Computed values

TiMo2TaSi4 (Pmm2) | MS1 | N(E) within ~0.2 eV of E_F: 0.444 states/eV per atom
MgScCu (P-62m) | r²SCAN+rVV10 | N(E) within ~0.2 eV of E_F: 0.841 states/eV per atom
BaZnAuGa2 (Imm2) | vdW-DF2 | N(E) within ~0.2 eV of E_F: 0.537 states/eV per atom
RhPt (P4/mmm) | GGA-PBEsol | N(E) within ~0.2 eV of E_F: 1.732 states/eV per atom | direction-averaged Drude plasma frequency: 9.241 eV | Drude plasma frequency for light polarized in the basal plane: 9.107 eV | ω_p ∥ c: 9.503 eV | ⟨ρλ⟩ (orientational average): 3.214 10⁻¹⁶ Ω m² | ρλ figure of merit for basal-plane transport: 3.275 10⁻¹⁶ Ω m²